{"formula": "chalcopyrite beryllium silicon nitride", "sg": "No. 122", "case": "+1.6% uniaxial strain along [001], other dimensions held", "xc": "mBJ", "remark": "doubtful", "orientationally averaged effective hole mass (harmonic average) [m₀]": 0.772}
{"formula": "CdMg₅S₆", "sg": "No. 35", "xc": "rev-vdW-DF2", "remark": "doubtful: the gap is so narrow that the bands may be inverted", "orientationally averaged effective hole mass (harmonic average) [m₀]": 0.568}
{"formula": "HfO₆Sr₂Ti", "sg": "No. 25", "case": "+4.5% shear strain between [010] and [100]", "xc": "SCAN", "remark": "doubtful", "orientationally averaged effective hole mass (harmonic average) [m₀]": 1.300}
{"formula": "F₁₂Sr₂TaY", "sg": "No. 21", "xc": "DFT-PBEsol", "remark": "doubtful", "orientationally averaged effective hole mass (harmonic average) [m₀]": 5.181}
{"formula": "Al2AsSb", "sg": "P-4m2", "xc": "DFT-PBE", "orientationally averaged effective hole mass (harmonic average) [m₀]": 0.188, "G_Hill [GPa]": 33.17, "Hill-averaged Young's modulus [GPa]": 83.40, "C11 [GPa]": 108.1, "C12 [GPa]": 22.62}
{"formula": "GeBr4", "sg": "P-43m", "case": "+4.5% biaxial strain in the (001) plane", "xc": "r²SCAN+D3(BJ)", "remark": "doubtful", "orientationally averaged effective hole mass (harmonic average) [m₀]": 2.512}
{"formula": "O₈Si₃Sn", "sg": "No. 10", "xc": "DFT-r2SCAN", "orientationally averaged effective hole mass (harmonic average) [m₀]": 1.336}
{"formula": "aluminum chloride", "sg": "No. 12", "case": "+1.2% biaxial strain in the (001) plane", "xc": "DFT (LDA)", "orientationally averaged effective hole mass (harmonic average) [m₀]": 1.550}
{"formula": "ferruccite (NaBF4)", "sg": "Cmcm", "xc": "LAK", "remark": "doubtful", "orientationally averaged effective hole mass (harmonic average) [m₀]": 7.254}
{"formula": "Pb4ICl7", "sg": "Pm", "xc": "PBE+D3(BJ)", "orientationally averaged effective hole mass (harmonic average) [m₀]": 1.652}
{"formula": "Hf₃O₈Zr", "sg": "No. 1", "xc": "DFT-PBEsol", "remark": "doubtful", "orientationally averaged effective hole mass (harmonic average) [m₀]": 2.596}
{"formula": "BiInSe₂Te", "sg": "No. 160", "xc": "DFT (LDA)", "remark": "doubtful: the gap is so narrow that the bands may be inverted", "orientationally averaged effective hole mass (harmonic average) [m₀]": 0.240}
{"formula": "Br₃Cs₂Ge₂I₃", "sg": "No. 8", "xc": "GLLB-SC", "orientationally averaged effective hole mass (harmonic average) [m₀]": 0.072}
{"formula": "CSiO4", "sg": "P-3m1", "xc": "DFT-PBE", "remark": "doubtful", "orientationally averaged effective hole mass (harmonic average) [m₀]": 1.300}
{"formula": "zinc metasilicate", "sg": "No. 155", "case": "+3% uniaxial strain along [11-20]", "xc": "DFT-PBE", "orientationally averaged effective hole mass (harmonic average) [m₀]": 1.239}
{"formula": "GeN₄Sn₂", "sg": "No. 6", "xc": "DFT-PBEsol", "remark": "doubtful: the gap is so narrow that the bands may be inverted", "orientationally averaged effective hole mass (harmonic average) [m₀]": 2.660}